Calculated properties

| crystal | symmetry | case | method | result |
|---|---|---|---|---|
| hexagonal-diamond germanium | - | +1.5% biaxial strain parallel to (0001) | r2SCAN meta-GGA | energy difference ΔE with respect to the unstrained lattice 5.615 meV per atom; average in-plane stress (σxx + σyy)/2 (tensile > 0) 2.498 GPa |
| ZrCl4 (zirconium tetrachloride) | P2/c | -3% uniaxial strain parallel to [010] | PBE+D3(BJ) | energy difference ΔE with respect to the unstrained lattice 1.531 meV per atom; σ (uniaxial, tension positive) -0.521 GPa |
| O3-NaScO2 | - | +4.5% biaxial strain in (0001), no Poisson relaxation | PET-OMat-S (machine-learned potential) | energy difference ΔE with respect to the unstrained lattice 44.75 meV per atom; average in-plane stress (σxx + σyy)/2 (tensile > 0) 12.06 GPa |
| ScInN2 | R-3m | -1.5% uniaxial strain along [0001] | r2SCAN meta-GGA | energy difference ΔE with respect to the unstrained lattice 2.893 meV per atom; σ (uniaxial, tension positive) -5.116 GPa |